Relaxed structures from a DFT study of these cases:
- N on Si's site with added H near the interface of Si3N4 on Si(001)
- N on Si's site near the interface of Si3N4 on Si(001)

They can include metastable forms and reference structures, such as a clean host or a free molecule. Learned potentials proposed many of the starting structures, and made any amorphous part.

A periodic cell (H19N73Si162, charge -1, net moment 1 μB), relaxed in r2SCAN:
254
Lattice="11.5491 0 0 0 11.5491 0 0.5542 0.4135 28.1478" pbc="T T T"
N 6.857 3.541 0.012
Si 6.56 8.956 0.038
N 11.393 5.04 0.099
N 6.546 10.643 0.111
H 0.107 5.998 0.296
N 4.035 3.938 0.458
N 4.151 0.227 0.568
Si 9.71 0.457 0.796
Si 9.912 4.566 0.983
Si 9.721 8.473 0.952
Si 2.479 3.461 1.149
Si 5.641 3.796 1.207
Si 2.543 11.515 1.234
Si 2.825 7.709 1.334
Si 5.64 11.411 1.409
Si 5.222 7.822 1.544
Si 9.972 2.362 2.216
Si 2.136 5.65 2.361
Si 9.774 6.39 2.384
Si 5.894 5.795 2.515
Si 9.643 10.191 2.485
Si 5.997 1.908 2.571
Si 2.174 9.622 2.577
Si 2.274 1.795 2.704
Si 5.725 9.665 2.926
Si 8.044 2.129 3.721
Si 0.191 6.027 3.713
Si 0.208 2.119 3.789
Si 7.883 6.02 3.783
Si 0.111 9.847 3.774
Si 3.982 5.742 3.905
Si 7.835 9.809 3.956
Si 4.156 1.901 4.058
Si 3.854 9.696 4.228
Si 7.951 4.036 5.122
Si 0.202 4.071 5.12
Si 0.182 0.188 5.198
Si 7.91 0.231 5.228
Si 0.184 7.888 5.162
Si 4.071 3.89 5.319
Si 3.968 7.663 5.346
Si 7.862 7.846 5.264
Si 4.023 0.085 5.497
Si 9.85 4.002 6.526
Si 9.828 0.129 6.604
Si 2.083 3.978 6.58
Si 6.054 3.971 6.579
Si 2.037 7.792 6.641
Si 5.948 7.776 6.644
Si 9.825 7.807 6.574
Si 6.033 0.132 6.692
Si 2.032 0.152 6.697
Si 9.841 2.091 7.928
Si 9.838 5.882 7.949
Si 2.066 2.096 8.004
Si 6.008 2.081 8
Si 6.012 5.849 7.999
Si 2.08 5.868 7.988
Si 2.09 9.718 7.992
Si 6 9.709 7.999
Si 9.829 9.721 7.961
Si 4.037 2.073 9.315
Si 7.947 2.076 9.336
Si 4.041 5.836 9.312
Si 4.043 9.71 9.325
Si 11.713 2.076 9.369
Si 11.728 5.848 9.361
Si 7.945 5.873 9.365
Si 0.188 9.688 9.369
Si 7.92 9.691 9.365
Si 4.041 11.664 10.632
Si 3.995 3.949 10.746
Si 0.212 7.744 10.745
Si 4.096 7.749 10.669
Si 7.947 11.672 10.65
Si 11.745 11.657 10.662
Si 7.921 3.966 10.763
Si 11.726 3.971 10.777
Si 7.952 7.773 10.77
Si 5.988 11.715 11.941
Si 2.194 7.666 12.038
Si 2.124 11.644 12.001
Si 9.855 11.61 12.04
Si 5.942 3.999 12.068
Si 5.989 7.765 12.096
Si 2.08 3.89 12.18
Si 9.834 3.943 12.164
Si 9.874 7.773 12.169
Si 2.233 9.655 13.228
Si 6.112 9.803 13.27
Si 9.86 1.939 13.425
Si 5.865 2.054 13.351
Si 2.053 1.909 13.524
Si 5.923 5.852 13.547
Si 9.978 9.747 13.485
Si 2.171 5.814 13.569
Si 9.8 5.85 13.567
Si 4.163 9.936 14.505
Si 7.834 1.96 14.57
Si 0.478 9.586 14.744
Si 7.974 9.741 14.711
Si 4.005 2.094 14.83
Si 7.831 5.822 14.935
Si 11.76 5.8 14.893
Si 11.672 1.803 14.963
Si 4.06 5.856 15.075
Si 4.156 8.143 15.917
Si 7.928 11.698 16.008
Si 7.849 3.719 16.085
Si 11.705 3.798 16.118
Si 3.844 11.691 16.071
Si 11.857 7.742 16.181
Si 7.806 7.864 16.156
N 11.54 0.645 16.357
Si 1.367 11.065 16.444
Si 3.985 3.788 16.549
H 9.816 9.777 17.03
Si 9.928 0.757 17.212
Si 9.786 3.212 17.297
Si 9.805 8.291 17.274
Si 2.311 8.496 17.257
Si 5.907 8.498 17.448
Si 5.962 11.67 17.373
Si 6.134 3.207 17.633
Si 1.806 3.505 17.749
N 1.766 10.104 17.916
N 6.012 10.101 18.181
H 2.346 1.26 18.266
N 6.23 1.536 18.451
N 2.803 7.412 18.516
N 1.709 1.962 18.631
H 6.378 6.597 18.741
N 5.684 7.341 18.728
N 9.769 4.07 18.882
N 6.603 4.342 18.937
H 11.606 7.323 18.92
H 6.763 10.079 18.884
N 1.272 4.707 18.952
Si 4.198 6.835 19.392
Si 9.978 11.222 19.4
N 3.977 5.115 19.457
Si 1.395 7.399 19.523
N 11.124 9.935 19.536
Si 9.818 8.77 19.584
Si 1.259 10.2 19.625
Si 8.185 4.107 19.66
Si 11.292 4.352 19.763
Si 0.809 1.484 20.061
N 8.735 10.152 20.068
Si 6.389 1.705 20.204
Si 5.328 4.309 20.186
N 10.702 0.943 20.252
Si 2.417 4.978 20.293
H 10.069 1.723 20.401
N 1.79 8.85 20.432
N 7.794 2.655 20.608
N 5.071 2.716 20.693
N 0.475 3.039 20.669
N 1.661 11.592 20.661
N 1.739 6.446 20.851
H 4.012 10.263 20.856
N 9.26 7.82 20.953
H 6.12 8.693 21.028
N 8.35 5.095 21.076
N 4.184 7.207 21.172
N 10.915 5.159 21.28
N 5.98 0.593 21.509
Si 2.629 7.832 21.493
H 6.492 5.788 21.598
Si 8.341 9.283 21.554
N 5.752 5.101 21.672
Si 9.546 6.213 21.662
N 6.618 9.267 21.708
N 3.048 4.429 21.824
N 3.983 10.421 21.865
Si 8.265 3.634 21.983
Si 11.218 3.574 22.052
Si 4.861 1.82 22.15
Si 4.266 5.739 22.209
Si 2.637 11.503 22.161
Si 5.693 10.605 22.281
N 3.14 1.608 22.35
N 9.76 2.839 22.372
H 11.572 8.821 22.459
Si 2.478 3.144 22.829
H 11 11.63 22.785
N 11.293 8.019 23.014
N 2.402 8.14 23.08
N 0.793 3.087 23.215
N 8.957 9.595 23.197
N 9.254 6.475 23.399
N 7.966 3.851 23.703
N 8.206 0.986 23.848
N 5.416 2.055 23.811
Si 9.802 8.134 23.798
N 2.072 10.88 23.756
N 10.875 11.572 23.796
Si 9.085 2.46 23.891
N 4.197 5.984 23.917
Si 1.098 7.473 23.885
N 6.045 10.849 23.994
N 1.341 5.832 24.09
H 4.411 7.952 24.23
Si 9.213 11.121 24.16
Si 2.655 9.297 24.289
Si 6.573 0.91 24.436
N 3.063 3.558 24.369
H 0.574 5.334 24.534
Si 8.373 5.371 24.466
Si 2.805 5.234 24.743
N 4.286 8.858 24.674
Si 0.787 11.575 24.749
Si 11.968 2.774 24.836
N 7.019 6.331 24.881
Si 5.474 5.667 25.015
N 10.258 2.549 25.061
Si 4.446 2.82 25.063
N 1.395 8.471 25.288
Si 5.548 9.794 25.275
N 1.281 1.515 25.524
N 10.087 8.431 25.524
N 5.223 4.162 25.783
N 8.795 10.861 25.837
N 11.934 4.11 25.906
N 9.106 4.931 25.997
N 11.884 10.742 26.123
N 6.567 1.031 26.184
Si 10.289 3.76 26.238
Si 11.656 9.063 26.231
N 3.914 1.752 26.311
N 6.974 8.859 26.273
Si 8.811 9.248 26.336
Si 6.753 7.097 26.442
N 2.8 5.355 26.488
N 4.736 10.602 26.508
N 5.177 6.539 26.572
Si 2.295 1.732 26.936
Si 7.992 0.403 27.024
Si 5.027 0.653 26.995
H 4.029 10.057 26.983
Si 4.431 5.078 27.07
Si 1.407 4.59 27.165
H 10.213 3.273 27.613
Si 8.576 5.104 27.674
N 7.775 6.6 27.686
Si 11.992 11.088 27.808
N 9.03 1.329 27.901
N 2.048 3.192 27.938
N 8.844 9.015 28.046
N 11.6 9.259 27.999
N 2.033 11.891 27.985
H 7.758 2.989 28.106
H 8.376 7.328 28.064
H 2.988 8.298 28.052

A periodic cell (H19N73Si162, charge -1, net moment 1 μB), relaxed in r2SCAN:
254
Lattice="11.5491 0 0 0 11.5491 0 0.5542 0.4135 28.1478" pbc="T T T"
N 6.866 3.537 0.029
Si 6.572 8.949 0.039
N 11.401 5.035 0.102
N 6.564 10.637 0.125
H 0.113 5.995 0.292
N 4.039 3.94 0.47
N 4.159 0.214 0.576
Si 9.723 0.459 0.795
Si 9.919 4.564 0.984
Si 9.731 8.473 0.956
Si 2.481 3.463 1.152
Si 5.643 3.799 1.216
Si 2.548 11.517 1.239
Si 2.815 7.719 1.333
Si 5.648 11.408 1.416
Si 5.214 7.831 1.543
Si 9.965 2.367 2.221
Si 2.122 5.66 2.357
Si 9.768 6.393 2.381
Si 5.881 5.805 2.516
Si 9.638 10.2 2.48
Si 5.988 1.913 2.58
Si 2.159 9.632 2.578
Si 2.263 1.803 2.709
Si 5.712 9.671 2.933
Si 8.031 2.153 3.73
Si 0.176 6.045 3.717
Si 0.194 2.139 3.799
Si 7.87 6.043 3.779
Si 0.095 9.868 3.777
Si 3.962 5.763 3.9
Si 7.825 9.838 3.948
Si 4.139 1.923 4.064
Si 3.834 9.724 4.224
Si 0.169 4.095 5.131
Si 7.921 4.067 5.126
Si 0.154 0.208 5.204
Si 7.884 0.255 5.228
Si 0.152 7.912 5.162
Si 7.841 7.88 5.245
Si 4.038 3.918 5.318
Si 3.934 7.691 5.331
Si 3.993 0.11 5.499
Si 9.809 4.039 6.541
Si 9.793 0.157 6.61
Si 2.051 4.016 6.585
Si 6.014 4.017 6.576
Si 2.006 7.829 6.634
Si 5.919 7.831 6.606
Si 9.785 7.841 6.571
Si 2 0.183 6.7
Si 6.001 0.169 6.688
Si 9.787 2.119 7.935
Si 2.023 2.129 8.002
Si 5.963 2.123 7.99
Si 2.038 5.914 7.988
Si 5.962 5.926 7.966
Si 9.777 5.932 7.961
Si 2.046 9.75 7.995
Si 5.95 9.743 7.986
Si 9.774 9.748 7.97
Si 3.995 2.124 9.308
Si 7.885 2.109 9.342
Si 4.012 5.937 9.296
Si 4.001 9.758 9.324
Si 11.665 2.116 9.362
Si 7.854 5.928 9.358
Si 11.677 5.913 9.355
Si 7.85 9.724 9.366
Si 11.685 9.72 9.366
Si 3.998 0.162 10.625
Si 11.681 11.69 10.648
Si 4.01 4.046 10.68
Si 7.818 4.018 10.738
Si 11.673 4.03 10.746
Si 4.021 7.824 10.71
Si 7.833 11.701 10.656
Si 7.847 7.817 10.782
Si 11.705 7.798 10.77
Si 5.896 0.198 12.008
Si 2.1 4.08 12.045
Si 2.071 11.721 11.97
Si 9.76 11.656 11.994
Si 5.872 3.931 12.114
Si 9.74 4.045 12.092
Si 2.123 7.802 12.115
Si 5.896 7.798 12.159
Si 9.78 7.808 12.15
Si 9.632 2.042 13.286
Si 2.024 2.124 13.28
Si 2.115 9.809 13.336
Si 5.949 9.842 13.372
Si 9.814 9.786 13.435
Si 5.599 2.005 13.499
Si 5.883 5.813 13.542
Si 2.138 5.889 13.576
Si 9.766 5.904 13.577
Si 11.606 2.133 14.492
Si 7.679 1.959 14.558
Si 7.862 9.746 14.742
Si 11.793 9.832 14.741
Si 4.018 9.901 14.705
Si 7.795 5.798 14.936
Si 11.738 5.945 14.927
Si 3.462 1.819 15.095
Si 4.037 5.71 15.064
Si 0.528 0.347 15.871
Si 4.21 7.963 15.89
Si 7.802 11.711 16.027
N 2.324 0.706 16.113
Si 7.824 3.685 16.097
Si 11.675 3.862 16.059
Si 7.816 7.828 16.162
Si 0.332 7.966 16.198
Si 3.908 3.662 16.575
Si 3.448 11.092 16.781
H 9.68 9.803 17.059
Si 9.866 0.706 17.223
Si 9.794 3.161 17.276
Si 9.807 8.318 17.276
Si 2.464 8.452 17.279
Si 5.936 8.417 17.466
Si 5.843 11.608 17.484
Si 6.116 3.15 17.656
Si 1.754 3.51 17.737
H 1.929 1.236 17.96
N 2.466 10.111 17.975
N 6.077 10.011 18.227
N 6.225 1.489 18.503
N 2.795 7.289 18.515
N 1.538 1.954 18.564
H 6.355 6.475 18.706
N 5.692 7.247 18.729
H 6.902 9.993 18.838
N 9.785 4.013 18.876
N 6.606 4.294 18.949
H 11.592 7.287 18.948
N 1.256 4.692 18.962
N 11.334 9.95 19.271
Si 10.106 11.207 19.346
Si 4.202 6.762 19.402
N 3.979 5.049 19.485
Si 1.401 7.357 19.526
Si 1.496 10.21 19.53
Si 10.003 8.751 19.566
Si 8.202 4.071 19.661
Si 11.297 4.3 19.773
Si 0.834 1.454 20.067
N 8.955 10.113 20.089
Si 6.415 1.683 20.241
Si 5.343 4.27 20.211
N 10.773 0.854 20.331
Si 2.411 4.939 20.312
N 1.812 8.82 20.414
H 10.116 1.593 20.565
N 7.817 2.635 20.627
N 1.784 11.59 20.619
N 5.094 2.686 20.733
N 0.519 3.006 20.693
N 1.742 6.417 20.867
N 9.389 7.798 20.941
H 6.241 8.741 20.932
H 4.073 10.215 20.864
N 8.38 5.08 21.067
N 4.196 7.166 21.174
N 10.939 5.115 21.29
N 6.023 0.576 21.544
Si 2.644 7.802 21.488
Si 8.459 9.263 21.534
H 6.499 5.777 21.597
N 5.775 5.075 21.686
Si 9.59 6.188 21.657
N 6.724 9.277 21.652
N 3.056 4.403 21.846
N 4.045 10.384 21.872
Si 8.295 3.623 21.987
Si 11.251 3.544 22.068
Si 4.894 1.793 22.185
Si 4.282 5.709 22.215
Si 2.697 11.475 22.155
Si 5.761 10.573 22.279
N 3.177 1.579 22.388
N 9.786 2.813 22.379
H 11.609 8.801 22.482
H 11.025 11.627 22.786
Si 2.504 3.114 22.852
N 11.328 8 23.037
N 2.429 8.123 23.078
N 0.819 3.06 23.236
N 9.007 9.573 23.203
N 9.278 6.457 23.398
N 7.994 3.838 23.705
N 5.449 2.033 23.839
Si 9.835 8.111 23.809
N 2.106 10.858 23.751
N 10.908 11.564 23.799
N 8.235 0.964 23.859
Si 9.106 2.442 23.898
N 4.219 5.964 23.924
Si 1.134 7.451 23.896
N 6.09 10.813 23.999
N 1.366 5.81 24.097
H 4.442 7.934 24.23
Si 9.249 11.102 24.166
Si 2.686 9.277 24.287
Si 6.603 0.881 24.446
N 3.092 3.537 24.388
H 0.596 5.315 24.538
Si 8.394 5.359 24.466
Si 2.829 5.214 24.75
N 4.314 8.836 24.68
Si 0.823 11.558 24.745
Si 11.981 2.753 24.852
N 7.04 6.319 24.888
Si 5.495 5.652 25.022
N 10.273 2.532 25.075
Si 4.475 2.805 25.081
N 1.43 8.452 25.299
Si 5.573 9.773 25.281
N 1.305 1.498 25.532
N 10.113 8.409 25.538
N 5.246 4.151 25.799
N 8.826 10.845 25.847
N 11.947 4.096 25.913
N 9.119 4.918 26.004
N 11.917 10.724 26.121
N 6.586 1.004 26.192
Si 10.302 3.748 26.246
Si 11.685 9.046 26.235
N 3.935 1.739 26.327
N 6.994 8.847 26.281
Si 8.836 9.232 26.344
Si 6.77 7.085 26.447
N 2.815 5.346 26.494
N 4.756 10.583 26.512
N 5.194 6.531 26.577
Si 2.313 1.725 26.942
Si 5.044 0.633 27.003
H 4.033 10.044 26.969
Si 8.012 11.938 27.031
Si 4.444 5.073 27.077
Si 1.419 4.584 27.168
H 10.23 3.27 27.624
Si 8.586 5.094 27.679
N 7.788 6.591 27.697
Si 12.007 11.083 27.803
N 9.04 1.329 27.903
N 2.059 3.187 27.943
N 11.612 9.257 28.005
N 2.044 11.887 27.991
H 7.762 2.983 28.122
H 8.39 7.318 28.072
H 2.983 8.309 28.05
N 8.856 9.004 28.054

A periodic cell (H19N73Si162, charge -2), relaxed in r2SCAN:
254
Lattice="11.5491 0 0 0 11.5491 0 0.5542 0.4135 28.1478" pbc="T T T"
N 6.872 3.536 0.029
Si 6.563 8.951 0.031
N 11.408 5.033 0.113
N 6.56 10.638 0.12
H 0.125 5.992 0.3
N 4.044 3.927 0.471
N 4.161 0.223 0.575
Si 9.719 0.459 0.79
Si 9.919 4.572 0.984
Si 9.719 8.475 0.963
Si 2.488 3.451 1.151
Si 5.649 3.796 1.214
Si 2.553 11.512 1.236
Si 2.826 7.718 1.325
Si 5.652 11.412 1.408
Si 5.221 7.833 1.541
Si 9.973 2.37 2.211
Si 2.137 5.658 2.346
Si 9.777 6.4 2.381
Si 5.894 5.807 2.507
Si 9.643 10.207 2.479
Si 6.002 1.913 2.573
Si 2.175 9.631 2.574
Si 2.276 1.796 2.707
Si 5.727 9.676 2.925
Si 8.047 2.155 3.719
Si 0.196 6.054 3.701
Si 0.21 2.142 3.783
Si 7.883 6.048 3.772
Si 0.112 9.878 3.763
Si 3.978 5.767 3.89
Si 7.837 9.846 3.946
Si 4.157 1.923 4.054
Si 3.852 9.73 4.218
Si 0.2 4.1 5.105
Si 7.945 4.071 5.11
Si 0.186 7.923 5.141
Si 0.18 0.217 5.192
Si 7.908 0.264 5.222
Si 7.868 7.886 5.237
Si 4.062 3.92 5.3
Si 3.965 7.697 5.318
Si 4.02 0.116 5.493
Si 9.846 4.045 6.507
Si 9.827 7.855 6.546
Si 9.825 0.17 6.596
Si 2.079 4.022 6.564
Si 6.039 4.022 6.555
Si 2.039 7.841 6.616
Si 5.949 7.837 6.595
Si 2.029 0.195 6.69
Si 6.029 0.179 6.681
Si 9.833 2.139 7.913
Si 5.997 5.927 7.944
Si 9.838 5.937 7.914
Si 9.827 9.761 7.949
Si 2.058 2.144 7.991
Si 5.998 2.138 7.978
Si 2.076 5.924 7.959
Si 2.087 9.761 7.981
Si 5.992 9.752 7.973
Si 4.033 2.143 9.297
Si 7.932 2.136 9.313
Si 4.044 5.948 9.271
Si 7.923 5.937 9.29
Si 11.725 5.922 9.326
Si 7.907 9.731 9.335
Si 4.044 9.768 9.309
Si 11.704 2.138 9.352
Si 0.185 9.738 9.356
Si 4.041 0.176 10.605
Si 7.918 0.172 10.607
Si 11.741 0.165 10.639
Si 4.036 4.068 10.669
Si 7.912 4.062 10.696
Si 11.732 4.056 10.734
Si 4.053 7.829 10.689
Si 7.912 7.8 10.718
Si 11.745 7.802 10.74
Si 5.981 0.2 11.93
Si 2.131 0.196 11.972
Si 5.958 4.067 12.031
Si 9.821 11.661 11.979
Si 2.139 4.082 12.064
Si 9.813 4.062 12.087
Si 2.147 7.811 12.093
Si 5.971 7.788 12.078
Si 9.818 7.79 12.111
Si 2.181 2.129 13.33
Si 5.932 2.115 13.309
Si 9.825 2.053 13.274
Si 2.117 9.813 13.308
Si 6.054 9.817 13.25
Si 9.842 9.758 13.385
Si 2.163 5.92 13.583
Si 5.907 5.884 13.561
Si 9.811 5.916 13.58
Si 4.122 9.939 14.502
Si 7.886 1.99 14.552
Si 11.761 2.082 14.567
Si 7.902 9.747 14.702
Si 11.775 9.807 14.723
Si 4.069 2.203 14.752
Si 7.831 5.824 14.935
Si 11.771 5.94 14.954
Si 4.041 5.869 15.112
Si 4.142 8.164 15.944
Si 3.822 11.778 15.942
Si 0.534 0.243 15.956
Si 7.906 11.715 15.99
Si 7.886 3.71 16.102
Si 11.717 3.841 16.075
Si 7.795 7.858 16.16
Si 0.326 7.972 16.218
N 2.182 11.735 16.262
Si 3.947 3.753 16.588
H 9.668 9.792 17.106
Si 9.915 0.664 17.253
Si 9.836 3.13 17.291
Si 9.782 8.303 17.294
Si 2.396 8.569 17.405
Si 5.912 11.684 17.357
Si 5.899 8.499 17.457
Si 6.144 3.194 17.631
H 2.209 10.86 17.719
Si 1.68 3.261 17.785
N 6.037 10.111 18.156
N 2.239 10.027 18.343
N 6.234 1.523 18.457
N 1.256 1.799 18.501
N 2.748 7.333 18.574
N 5.643 7.343 18.741
H 6.359 6.622 18.783
H 6.802 10.105 18.842
N 9.805 3.982 18.89
N 6.638 4.309 18.945
N 1.295 4.592 18.963
H 11.561 7.196 18.956
Si 4.168 6.794 19.417
Si 9.967 11.193 19.426
N 4.007 5.067 19.47
N 11.159 9.913 19.459
Si 1.342 7.303 19.584
Si 9.856 8.739 19.598
Si 8.223 4.05 19.663
Si 11.329 4.242 19.791
Si 1.295 10.141 19.78
Si 0.718 1.414 20.04
N 8.759 10.088 20.096
Si 6.398 1.673 20.208
Si 5.364 4.278 20.192
Si 2.44 4.878 20.279
N 10.632 0.845 20.395
H 9.995 1.609 20.598
N 7.802 2.616 20.632
N 1.607 8.714 20.599
N 5.088 2.688 20.708
N 0.486 2.96 20.75
N 1.606 11.554 20.781
N 1.744 6.32 20.878
H 3.986 10.218 20.88
N 9.306 7.78 20.98
H 6.137 8.674 21.02
N 8.368 5.056 21.076
N 4.164 7.155 21.2
N 10.925 5.101 21.297
N 5.983 0.559 21.518
Si 2.585 7.716 21.546
H 6.498 5.779 21.604
Si 8.357 9.236 21.566
N 5.778 5.072 21.684
Si 9.57 6.163 21.665
N 6.628 9.226 21.724
N 3.079 4.361 21.838
N 3.979 10.387 21.889
Si 8.264 3.607 21.997
Si 11.226 3.537 22.094
Si 4.867 1.79 22.158
Si 4.275 5.681 22.213
Si 2.632 11.475 22.198
Si 5.692 10.569 22.281
N 3.158 1.569 22.396
N 9.757 2.82 22.412
H 11.605 8.675 22.382
Si 2.478 3.1 22.849
H 11.013 11.62 22.793
N 11.317 7.989 23.071
N 2.428 8.065 23.14
N 8.963 9.559 23.219
N 0.797 3.068 23.269
N 9.258 6.442 23.407
N 7.956 3.829 23.725
N 5.434 2.033 23.822
Si 9.813 8.103 23.807
N 2.092 10.837 23.807
N 10.888 11.551 23.806
N 8.213 0.955 23.861
Si 9.077 2.438 23.916
N 4.21 5.937 23.927
Si 1.108 7.433 23.943
N 6.048 10.819 24.001
N 1.346 5.791 24.125
H 4.433 7.927 24.245
Si 9.228 11.094 24.162
Si 2.667 9.253 24.317
Si 6.579 0.88 24.436
N 3.07 3.522 24.393
H 0.578 5.275 24.54
Si 8.376 5.351 24.47
N 4.3 8.82 24.711
Si 2.817 5.195 24.753
Si 0.796 11.539 24.763
Si 11.957 2.738 24.871
N 7.025 6.314 24.896
Si 5.484 5.637 25.023
N 10.245 2.518 25.098
Si 4.46 2.795 25.068
N 1.411 8.432 25.343
Si 5.555 9.774 25.283
N 10.095 8.398 25.545
N 1.279 1.481 25.552
N 5.238 4.134 25.801
N 8.81 10.84 25.848
N 11.927 4.073 25.943
N 9.109 4.92 26.009
N 11.879 10.715 26.14
N 6.575 1.006 26.187
N 3.923 1.728 26.32
Si 10.28 3.739 26.259
N 6.983 8.843 26.287
Si 11.661 9.036 26.253
Si 8.822 9.228 26.343
Si 6.756 7.079 26.449
N 2.81 5.329 26.501
N 4.754 10.577 26.53
N 5.184 6.516 26.585
Si 2.304 1.713 26.942
Si 5.038 0.633 26.999
H 4.025 10.042 26.981
Si 8.003 11.937 27.022
Si 4.439 5.056 27.077
Si 1.414 4.571 27.176
H 10.188 3.276 27.642
Si 8.584 5.102 27.679
N 7.776 6.592 27.702
Si 11.999 11.074 27.815
N 9.032 1.322 27.904
N 2.058 3.174 27.952
H 2.993 8.315 28.045
N 11.606 9.248 28.025
N 2.041 11.875 27.996
H 7.767 2.983 28.116
H 8.379 7.323 28.07
N 8.847 9.004 28.058
